CeTbSe3 (Fddd) / r2SCAN / energy of formation: -2.20 eV per atom